Calculated properties

## underdense amorphous InGaZnO4 of density 5.24 g/cm³, O atom (bonded to 2 Ga and 1 Zn at 1.87 to 1.99 Å), defect-free, quenched sample 2
r2SCAN with semicore states results
remark: such values missed their lab check; a learned potential made the glass; the sign means little, as η is near 1
nuclear quadrupole coupling constant C_Q of ¹⁷O: 4.03 MHz

## cubic BN, substitutional In impurity at the B site, neutral, 1e20 defects/cm³, 300 K, relaxation-time approximation
PBEsol (partly with r2SCAN force constants) + T-matrix and Boltzmann transport results
remark: the same calculation in r2SCAN missed its lab check; from a small supercell, whose images affect the defect strongly
phonon frequency f_50 at 50% of the accumulated κph: 12 THz
phonon mean free path Λ corresponding to a normalized cumulative thermal conductivity of 50%: 85 nm